At the r2SCAN+rVV10//rev-vdW-DF2 level, the dissociation step *CHCHCCHCHCO → *CHCHCCHCH + *CO on the (100) facet of Rh (remark: not checked against measurements) shows an energy of reaction with all species adsorbed separately of -0.57 eV.